Simulation summary

triclinic Ag4GaAl [P-1, #2] by r2SCAN -> average Bader volume per Ag atom 18.0 Å^3, average Bader volume per Ga atom 16.0 Å^3, average Bader volume per Al atom 11.9 Å^3
triclinic Pr10C4Br15 [P-1, #2] by r2SCAN+rVV10 -> mean Bader effective charge QB of Pr 1.70 e, mean Bader effective charge QB of C -1.43 e, mean Bader effective charge QB of Br -0.75 e
Zn2Sn2Sb3P [C2] by r2SCAN+rVV10 shifted to the HSE06 gap -> calculated absorption onset energy minus bandgap 0.13 eV, direct absorption edge (α = 10 μm⁻¹) 1.69 eV, direct absorption coefficient at 589 nm 40 per μm, limiting efficiency of a 0.5-micrometre-thick solar cell based on the direct absorption spectrum 18.9 %
TaMo [Cmmm] by r2SCAN -> density of states at the Fermi level with spin-orbit coupling 0.72 per eV per atom